amorphous GaZnO_x (Ga/Zn = 1/5), Zn atom (bonded to 4 O; 3.47 Å from the defect) at interstitial H (charge +1; as a hydroxyl; nearest metals Ga at 2.5 Å, Zn at 2.6 Å, Zn at 2.9 Å, Zn at 2.9 Å and Zn at 3.0 Å) by LAK on r2SCAN geometries (remark: such values missed their lab check; a learned potential made the glass) -> ⁶⁷Zn NMR quadrupolar coupling parameter C_Q 22.3 MHz
amorphous In-Zn oxide (In:Zn = 1:2), Zn atom (neighbours O at 1.95, 2.01, 2.18 and 2.44 Å; H at 1.63 Å; nearest metal Zn at 2.65 Å; 1.63 Å from the defect) at interstitial H (charge -1; as H on metal; nearest metals Zn at 1.6 Å, Zn at 1.7 Å, In at 2.8 Å, Zn at 2.8 Å and Zn at 3.3 Å) by HSE06 on r2SCAN geometries (remark: such values missed their lab check; a learned potential made the glass; usually not the lowest form at this charge) -> ⁶⁷Zn NMR quadrupolar coupling parameter C_Q 30.3 MHz, EFG tensor asymmetry 0.68
amorphous InZnO_x (In/Zn = 5/1), Zn atom (bonded to 5 O at 1.98 to 2.49 Å), defect-free, quenched sample 7 by r²SCAN (remark: such values missed their lab check; a learned potential made the glass) -> ⁶⁷Zn NMR quadrupolar coupling parameter C_Q -16.7 MHz, EFG tensor asymmetry 0.30
amorphous GaZnO_x (Ga/Zn = 1/2), Zn atom (bonded to 2 O; to 3 O without the defect; 1.44 Å from the defect) at an O vacancy (charge 0; the missing O was bonded to 4 Zn; nearest metals Zn at 1.4 Å, Zn at 1.4 Å, Zn at 1.7 Å, Zn at 3.1 Å and Zn at 3.4 Å) by HSE06 on r2SCAN geometries (remark: such values missed their lab check; a learned potential made the glass) -> ⁶⁷Zn NMR quadrupolar coupling parameter C_Q 41.1 MHz
amorphous InZnO_x (In/Zn = 1/3), Zn atom (bonded to 4 O; 3.51 Å from the defect) at an O vacancy with one H 2.5 Å away (charge -1; as H on metal; the missing O was bonded to 1 In and 3 Zn; the metals nearest to the vacant site are Zn at 1.5 Å, Zn at 1.7 Å, In at 2.1 Å, Zn at 2.1 Å and Zn at 3.1 Å) by LAK on r2SCAN geometries (remark: such values missed their lab check; a learned potential made the glass; it may ionize in a larger cell; metals trap two of the electrons, and in HSE06 such forms are almost never as stable as charge +1) -> ⁶⁷Zn NMR quadrupolar coupling parameter C_Q 19.9 MHz
non-crystalline In–Ga–Zn oxide with [In]:[Ga]:[Zn] = 2:1:3, Zn atom (bonded to 4 O; 2.48 Å from the defect) at interstitial H (charge -1; as a hydroxyl; nearest metals Zn at 2.3 Å, Zn at 2.3 Å, Zn at 2.5 Å, Zn at 2.6 Å and Zn at 2.8 Å) by HSE06 on r2SCAN geometries (remark: such values missed their lab check; a learned potential made the glass; metals trap two of the electrons, and in HSE06 such forms are almost never as stable as charge +1; includes a lasting rearrangement of the glass; the sign means little, as η is near 1) -> ⁶⁷Zn NMR quadrupolar coupling parameter C_Q 17.7 MHz
amorphous form of InGaZnO4, Zn atom (bonded to 4 O; 3.81 Å from the defect) at an O vacancy holding one H (charge -1; as H on metal; the missing O was bonded to 2 In and 2 Zn; nearest metals Zn at 1.8 Å, Zn at 2.0 Å, In at 2.1 Å, In at 2.6 Å and Zn at 3.8 Å) by LAK on r2SCAN geometries (remark: such values missed their lab check; a learned potential made the glass; it may ionize in a larger cell; metals trap two of the electrons, and in HSE06 such forms are almost never as stable as charge +1) -> ⁶⁷Zn NMR quadrupolar coupling parameter C_Q 31.8 MHz
amorphous GaZnO_x (Ga/Zn = 1/1), Zn atom (bonded to 4 O at 1.90 to 2.10 Å), defect-free, quenched sample 8 by HSE06 on r2SCAN geometries (remark: such values missed their lab check; a learned potential made the glass) -> ⁶⁷Zn NMR quadrupolar coupling parameter C_Q 23.6 MHz
non-crystalline In–Ga–Zn oxide with [In]:[Ga]:[Zn] = 2:1:2, Zn atom (bonded to 4 O; 3.45 Å from the defect) at interstitial H (charge -1; as a hydroxyl; nearest metals Zn at 2.6 Å, In at 2.6 Å, In at 2.9 Å, In at 2.9 Å and In at 3.0 Å) by r²SCAN (remark: such values missed their lab check; a learned potential made the glass; it may ionize in a larger cell; metals trap two of the electrons, and in HSE06 such forms are almost never as stable as charge +1) -> ⁶⁷Zn NMR quadrupolar coupling parameter C_Q 22.6 MHz, EFG tensor asymmetry 0.71
non-crystalline In–Ga–Zn oxide with [In]:[Ga]:[Zn] = 3:2:1, Zn atom (bonded to 4 O; to 5 O without the defect; 2.17 Å from the defect) at an O vacancy (charge +2; the missing O was bonded to 2 In, 1 Ga and 1 Zn; nearest metals Ga at 2.0 Å, In at 2.1 Å, Zn at 2.2 Å, In at 2.2 Å and In at 3.4 Å) by LAK on r2SCAN geometries (remark: such values missed their lab check; a learned potential made the glass) -> ⁶⁷Zn NMR quadrupolar coupling parameter C_Q 14.3 MHz
amorphous GaZnO_x (Ga/Zn = 2/1), Zn atom (bonded to 4 O at 1.91 to 2.12 Å), defect-free, quenched sample 5 by HSE06 on r2SCAN geometries (remark: such values missed their lab check; a learned potential made the glass; the sign means little, as η is near 1) -> ⁶⁷Zn NMR quadrupolar coupling parameter C_Q -16.1 MHz
amorphous In-Zn oxide (In:Zn = 2:1), Zn atom (bonded to 4 O; 3.76 Å from the defect) at interstitial H (charge -1; as H on metal; nearest metals In at 1.8 Å, In at 1.9 Å, Zn at 2.9 Å, In at 3.0 Å and In at 3.2 Å) by r²SCAN (remark: such values missed their lab check; a learned potential made the glass; usually not the lowest form at this charge) -> ⁶⁷Zn NMR quadrupolar coupling parameter C_Q 18.8 MHz, EFG tensor asymmetry 0.32
non-crystalline In–Ga–Zn oxide with [In]:[Ga]:[Zn] = 1:1:4, Zn atom (bonded to 4 O; 3.60 Å from the defect) at an O vacancy with one H 2.9 Å away (charge -1; as H on metal; the missing O was bonded to 4 Zn; the metals nearest to the vacant site are Zn at 1.1 Å, Zn at 1.6 Å, Zn at 2.2 Å, Zn at 3.2 Å and Zn at 3.3 Å) by HSE06 on r2SCAN geometries (remark: such values missed their lab check; a learned potential made the glass; metals trap two of the electrons, and in HSE06 such forms are almost never as stable as charge +1; includes a lasting rearrangement of the glass; the sign means little, as η is near 1) -> ⁶⁷Zn NMR quadrupolar coupling parameter C_Q 28.2 MHz
non-crystalline In–Ga–Zn oxide with [In]:[Ga]:[Zn] = 4:1:1, Zn atom (bonded to 4 O; 2.33 Å from the defect) at interstitial H (charge +1; as a hydroxyl; nearest metals Zn at 2.3 Å, Ga at 2.5 Å, In at 2.6 Å, In at 3.4 Å and In at 3.4 Å) by LAK on r2SCAN geometries (remark: such values missed their lab check; a learned potential made the glass; includes a lasting rearrangement of the glass) -> ⁶⁷Zn NMR quadrupolar coupling parameter C_Q 30.7 MHz
amorphous InZnO_x (In/Zn = 1/5), Zn atom (bonded to 4 O; to 5 O without the defect; 3.67 Å from the defect) at interstitial H (charge -1; as H on metal; nearest metals Zn at 1.6 Å, Zn at 1.6 Å, Zn at 2.6 Å, Zn at 2.7 Å and Zn at 2.9 Å) by HSE06 on r2SCAN geometries (remark: such values missed their lab check; a learned potential made the glass; the structure isn't a minimum in HSE06; usually not the lowest form at this charge; includes a lasting rearrangement of the glass) -> ⁶⁷Zn NMR quadrupolar coupling parameter C_Q -7.4 MHz
non-crystalline In–Ga–Zn oxide with [In]:[Ga]:[Zn] = 1:2:1, Zn atom (bonded to 4 O at 1.92 to 2.03 Å), defect-free, quenched sample 8 by HSE06 on r2SCAN geometries (remark: such values missed their lab check; a learned potential made the glass; the sign means little, as η is near 1) -> ⁶⁷Zn NMR quadrupolar coupling parameter C_Q -17.7 MHz
non-crystalline In–Ga–Zn oxide with [In]:[Ga]:[Zn] = 1:3:6, Zn atom (bonded to 4 O; 3.19 Å from the defect) at an O vacancy (charge +2; the missing O was bonded to 1 Ga and 3 Zn; nearest metals Zn at 2.3 Å, Zn at 2.5 Å, Zn at 2.6 Å, Ga at 2.8 Å and Zn at 3.2 Å) by HSE06 on r2SCAN geometries (remark: such values missed their lab check; a learned potential made the glass; includes a lasting rearrangement of the glass) -> ⁶⁷Zn NMR quadrupolar coupling parameter C_Q 21.0 MHz
amorphous In-Ga-Zn oxide (In:Ga:Zn = 5:1:6), Zn atom (bonded to 5 O at 1.89 to 2.37 Å), defect-free, quenched sample 7 by HSE06 on r2SCAN geometries (remark: such values missed their lab check; a learned potential made the glass) -> ⁶⁷Zn NMR quadrupolar coupling parameter C_Q -15.1 MHz
amorphous InZnO_x (In/Zn = 1/1), Zn atom (bonded to 4 O at 1.95 to 2.00 Å) (the lower in coupling of 2 such), defect-free, quenched sample 7 by r²SCAN (remark: such values missed their lab check; a learned potential made the glass) -> ⁶⁷Zn NMR quadrupolar coupling parameter C_Q -8.8 MHz, EFG tensor asymmetry 0.79
non-crystalline In–Ga–Zn oxide with [In]:[Ga]:[Zn] = 5:1:3, Zn atom (bonded to 4 O at 1.98 to 2.05 Å), defect-free, quenched sample 5 by r²SCAN (remark: such values missed their lab check; a learned potential made the glass; the sign means little, as η is near 1) -> ⁶⁷Zn NMR quadrupolar coupling parameter C_Q 16.0 MHz, EFG tensor asymmetry 0.92
non-crystalline In–Ga–Zn oxide with [In]:[Ga]:[Zn] = 2:1:1, Zn atom (bonded to 4 O; to 5 O without the defect; 2.14 Å from the defect) at an O vacancy (charge 0; the missing O was bonded to 3 In and 1 Zn; nearest metals In at 1.8 Å, Zn at 2.1 Å, In at 2.3 Å, In at 2.3 Å and Ga at 3.3 Å) by LAK on r2SCAN geometries (remark: such values missed their lab check; a learned potential made the glass) -> ⁶⁷Zn NMR quadrupolar coupling parameter C_Q 43.0 MHz